1. orthorhombic ordered Si₀.₅Ge₀.₅ (space group No. 51): LDA mean atomic volume 20.9 Å^3/atom
2. trigonal Cs₅RbCl₆ (space group No. 164): MACE-MPA-0 (machine-learned potential) C44 8.31 GPa
3. tetragonal Nb₂VB₃ (space group No. 139): LDA density 6.740 g/cm^3, ⟨dNN⟩ 2.179 Å, lattice parameter a 3.155 Å, c-axis length 13.33 Å, average distance between V and its 6 nearest neighbours 2.206 Å, average distance between Nb and its 6 nearest neighbours 2.239 Å
4. nantokite (CuCl), (110) facet, t_film = 7.5 Å: HSE06 conduction band minimum below the vacuum level 3.39 eV